Simulation summary

HSE06 run on GaAl3Y4O12 [P-1] finished: avg. distance from Al to its 6 NNs = 1.916 Å
rev-vdW-DF2 run on Ni3AlTe4Br4 [P1] finished: avg. distance from Al to its 6 NNs = 2.636 Å
r2SCAN run on Y3Al2S6 [C2/m] finished: avg. distance from Al to its 6 NNs = 2.471 Å, avg. distance from Y to its 6 NNs = 2.760 Å
r2SCAN run on GaAl5P2As4 [C2] finished: avg. distance from Al to its 6 NNs = 2.599 Å, avg. distance from Ga to its 6 NNs = 2.631 Å
HSE06 run on Mg3Al2SiO8 [Cm] finished: avg. distance from Al to its 6 NNs = 2.029 Å
HSE06+D3 run on InAlGa2Se6 [Cm] finished: avg. distance from Al to its 6 NNs = 2.586 Å, avg. distance from In to its 6 NNs = 2.738 Å
HSE06 run on CdAlInO4 [Imma] finished: avg. distance from Al to its 6 NNs = 1.960 Å
r2SCAN run on Al2Sc2YN5 [C2/m] finished: avg. distance from Al to its 6 NNs = 2.148 Å
PBEsol run on Al2Sc4As5Se [P1] finished: avg. distance from Al to its 6 NNs = 2.658 Å
r2SCAN run on InAlW2O8 [C2/c] finished: avg. distance from Al to its 6 NNs = 1.943 Å, avg. distance from In to its 6 NNs = 2.156 Å
r2SCAN run on Ga3AlSe3S2 [Cm] finished: avg. distance from Al to its 6 NNs = 2.543 Å, avg. distance from Ga to its 6 NNs = 2.667 Å